First-principles data

With rVV10, we obtain for a 2D slab of ordered Sn₀.₅Ge₀.₅Se (Pmc2₁, #26) (1 layer) a calculated bandgap of 1.06 eV.
With PBEsol, we obtain for a (101̄0) slab of Zr₂CAl MAX phase (11.4 Å film) a vacuum work function of 3.76 eV.
With PBE, we obtain for P-site Sn in indium phosphide (Imm2, #44) (under -1.2% of biaxial strain in the (110) plane, 1 in 16) a cell parameter a of 4.155 Å, a b-axis length of 4.311 Å, a cell length c of 5.876 Å, a mean distance between the dopant and its 4 nearest neighbours of 2.739 Å and a relative variation of the volume per atom of 1.343 %.
Calculations on a (101̄1)-oriented slab of lithium niobate (about 9 Å thick) with PBE yield a cell parameter a of 5.245 Å, a b-axis length of 5.690 Å, a mean distance to the closest neighbouring atom of 1.889 Å and a thickness t measured between outermost atomic centres of 8.033 Å.
With PW91, we obtain for a (101̄1) slab of GST124 (R3̄m, #166) (7.3 Å film) a vacuum work function of 4.55 eV.
With PBEsol, we obtain for a 2D slab of BiSbTa₂Se₈ a DOS near EF (about ±0.4 eV) of 0.286 states/eV per atom and an enthalpy of mixing from the two-dimensional end members SbTaSe₄ and BiTaSe₄ of the same structure type of 0.307 meV/atom.
Calculations on AuCu3-type In₃Sc with PBE (remark: doubtful) yield a DOS near EF (about ±0.2 eV) of 0.514 states/eV per atom and a mean carrier speed at the Fermi energy of 5.759 10⁵ m/s.
Calculations on a neutral O interstitial in AlGaIn₂O₆ (P6̄m2, #187) (30-atom cell) with PBEsol yield a max. displacement of host atoms of 0.795 Å.
Calculations on the (110) surface of EuSrO2 (P4/mmm) (7.7 Å film) with PET-OMat-S (machine-learned potential) yield a surface energy σ of 0.38 J/m².
With PBE+D3(BJ), we obtain for a 2D slab of orthorhombic arsenic (2 layers) (remark: doubtful) a vacuum work function of 4.11 eV. As measured, As (R-3m) has a work function of 3.75 eV (polycrystal, not well substantiated, photoelectric).
Calculations on a (010) slab of SnTiPb₂O₆ (Amm2, #38) (12.0 Å film) with PBE yield an ionization potential (IP) of 5.30 eV.
With r²SCAN, we obtain for the (111) surface of purple plague (AuAl2) (Fm-3m) (6.9 Å film) a surface energy σ of 1.19 J/m².